Computed values

compound  symmetry  case  theory  remark  result
amorphous InGaZnO4  -  O atom (bonded to 1 Ga and 3 Zn; 2.95 Å from the defect) at an O vacancy (charge 0; the missing O was bonded to 1 In, 1 Ga and 2 Zn; nearest metals Zn at 1.5 Å, Ga at 2.0 Å, Zn at 2.3 Å, In at 2.9 Å and Ga at 3.3 Å)  HSE06 on r2SCAN geometries  such values missed their lab check; a learned potential made the glass  ¹⁷O quadrupole coupling constant (C_Q) 2.53 MHz
gaseous IrH3  -  name: iridium trihydride  ωB97M-V//ωB97X-D3(BJ)  -  energy of the optimised cation relative to the vertically ionised molecule -0.34 eV; ΔE_relax (anion, neutral geometry → anion geometry) -0.46 eV
a-InGaZnO (In:Ga:Zn = 3:2:1)  -  H atom (neighbours In at 1.93 Å (which has 5 O), In at 1.97 Å (5 O); nearest O at 2.66 and 2.67 Å) at an O vacancy holding one H (charge +1; as H on metal; the missing O was bonded to 2 In and 2 Ga; nearest metals Ga at 2.1 Å, In at 2.2 Å, In at 2.2 Å, Ga at 2.4 Å and In at 3.5 Å)  r²SCAN  such values missed their lab check, which had only other elements; a learned potential made the glass; the sign means little, as η is near 1  ²H quadrupole coupling C_Q (eQV_zz/h) 0.031 MHz; ηQ 0.89
coincidence interface of B20 CoSi(001) with bcc Ta(110)  -  6:15 surface unit cells, twist angle 1°, in-plane strain in Ta of 2.7% and -3.2%  PBEsol  not checked against measurements; an idealized interface; the interface was relaxed in a higher electronic state; its electronic or magnetic state is unsure  work of cleavage in CoSi, interfacial layer retained at the interface 3.67 J/m^2
zinc-blende InP  F-43m  Ag on In's site, charge -2, no free-carrier scattering, 1e20 defects/cm³  HSE06 (partly with r2SCAN force constants) + T-matrix and Boltzmann transport  the same calculation in r2SCAN missed its lab check on dopants that give free carriers; the defect's scattering is probably a little low; the change in the bonds probably reaches beyond the atoms calculated  suppression of the phonon thermal conductivity at 300 K 53 %; 1/κ_defective − 1/κ_pristine at 300 K 16 m K/kW
hydrogen-free a-SiOC containing 9 at.% carbon (Si42C10O64 cell)  -  reaction Si-O + H2 → Si-H + H-O of one molecule with one Si-O bond, breaking one 1.67 Å bond, chosen for its low saddle-point energy, between an attacked Si with 4 O ligands and a leaving O linking 2 Si at an angle of 158°  rev-vdW-DF2 on r2SCAN+rVV10 geometries  the same calculation in r2SCAN+rVV10 missed its lab check on reaction energies; the glass is a bond-switching model  reaction energy ΔE referenced to the isolated molecule and the bare glass, negative if favorable 0.20 eV
hydroxylated monoclinic ZrO2(-111), with 4.5 bridging OH per nm²  -  O atom (in C4H10O3P; bonded to H and P, and to Zr of the surface; donating an H bond to O) of reacted BuPO3H2 (split into C4H10O3P (on Zr) and H (on O)), coverage 0.75 per nm²  r2SCAN ΔSCF on r2SCAN+rVV10 geometries  not checked against measurements; other products may be lower  core-level O 1s binding-energy shift (relative to O bonded to H and P in gaseous BuPO3H2) -1.91 eV; initial-state part of the O 1s shift (relative to O bonded to H and P in gaseous BuPO3H2) -0.07 eV; final-state (screening) part of the O 1s shift (relative to O bonded to H and P in gaseous BuPO3H2) -1.84 eV
Mo(CO)3* → Mo(CO)2* + CO* on the Mo/N-terminated β-Mo2N(001) surface  -  -  harmonic transition-state theory on RPBE//rev-vdW-DF2  the surface itself rearranges; the saddle has no imaginary mode on a rigid slab  log10 of the reverse rate constant in s⁻¹ at 300 °C, per site at unit coverages 2.3
an extra Mo atom in amorphous Zn2SiO4  -  charge +1, Fermi level at mid-gap, mean over cells' lowest sites  DD-PBE0 on r2SCAN geometries  not checked against measurements; a learned potential made the glass; an electronic state is unsure  solution energy relative to an isolated Mo atom -4.45 eV
non-crystalline In-Zn oxide of metal composition In:Zn = 1:3  -  H atom (of a hydroxyl; nearest O at 0.993 and 1.64 Å; its O has Zn at 2.02 Å (which has 4 O), In at 2.23 Å (6 O), In at 2.50 Å (6 O)) at interstitial H (charge +1; as a hydroxyl; nearest metals Zn at 2.1 Å, Zn at 2.4 Å, In at 2.6 Å, In at 2.7 Å and Zn at 2.7 Å)  LAK on r2SCAN geometries  such values missed their lab check, which had only other elements; a learned potential made the glass; includes a lasting rearrangement of the glass  ²H quadrupole coupling C_Q (eQV_zz/h) 0.198 MHz; ηQ 0.04
amorphous HfO2 with 6.7 OH/nm²  -  Mo(C6H6)2 adsorbed, lateral cell area: 1.19 nm²  transition-state theory on r2SCAN+rVV10  not checked against measurements; a structure isn't fully relaxed; one patch of a glass that a learned potential made  Arrhenius E_des for intact molecular desorption at 250 °C 1.05 eV; lg(A/s⁻¹) for desorption of the undissociated molecule, T = 250 °C 16.4; log10 of the rate coefficient for molecular desorption in s⁻¹ at 150 °C 3.9; log10 of the rate coefficient for molecular desorption in s⁻¹ at 250 °C 6.4; log10 of the rate coefficient for molecular desorption in s⁻¹ at 350 °C 8.0; log10 of the rate coefficient for molecular desorption in s⁻¹ at 450 °C 9.1
vacant Ca site on the Ca-terminated (100) facet of Al2Ca in the C15 structure  -  most stable bulk-truncated termination  PBEsol  not checked against measurements; this ideal face wouldn't be stable in equilibrium  effective formation energy at 300 °C relative to the stoichiometric bulk crystal 0.30 eV
gas-phase reaction C6H5NH2 + cyclo[OSiH2OSiH2OSiH2] → C6H5NHSiH2OSiH2OSiH2OH  -  second reactant: a molecular model of a siloxane ring of three Si; surface modeled: silica  transition-state theory with Eckart tunneling on r2SCAN-D4//ωB97X-D3(BJ)  not checked against measurements  base-10 logarithm of the limiting high-pressure rate constant k∞ in cm³ molecule⁻¹ s⁻¹ at 100 °C -31.3; base-10 logarithm of the limiting high-pressure rate constant k∞ in cm³ molecule⁻¹ s⁻¹ at 200 °C -27.9; base-10 logarithm of the limiting high-pressure rate constant k∞ in cm³ molecule⁻¹ s⁻¹ at 300 °C -25.7; base-10 logarithm of the limiting high-pressure rate constant k∞ in cm³ molecule⁻¹ s⁻¹ at 400 °C -24.1
Si0.5Ge0.5(100) 2×1 with a single F bonded to each dimer atom  -  etch step F2(g) → F (on a further Ge) + F (on its neighbour Ge and a further Ge), with the surface's Ge-Ge parted (the first reaction of F2 near the Si-Ge back bond of (*Ge)2SiF2; once the site has reacted with 1 F2), at a site where one Ge atom starts bonded to Si at 2.37, Ge at 2.43, Ge at 2.44, Ge at 2.44 Å, 1.22 nm² cell  rev-vdW-DF2//r2SCAN+rVV10  r2SCAN+rVV10 missed its lab check on barriers; another bond may react more easily; one random arrangement of the alloy  E(TS) − E(adsorbed state) 0.04 eV; energy of the TS referenced to the separated reactants -0.10 eV; Eb,rev 4.37 eV; overall barrier (largest rise from any state to a later one) 0.04 eV
gas-phase dissociation GeMe3(iPr) → GeMe3 + iPr  -  -  B2GP-PLYP-D3(BJ)//ωB97X-D3(BJ)  not checked against measurements  bond dissociation energy D_0 3.14 eV
HfO2 in the antipolar Pbca structure with a cation-site Ce doping level of 6.25%  -  Hf30Ce2O64 SQS supercell, one configuration, matched to the polar phase's (111) plane at -2% biaxial strain, own lowest-energy orientation  r²SCAN  not checked against measurements  energy relative to the polar o-phase (Pca2_1) film -13.0 meV per formula unit